{"compound": "Zr2TiPd", "space_group": "Cmcm", "method": "r²SCAN", "K_0 [GPa]": 115}
{"compound": "Tl2Si2O5", "space_group": "Pbcn", "method": "r²SCAN", "total magnetic moment per atom [μB per atom]": 0.00}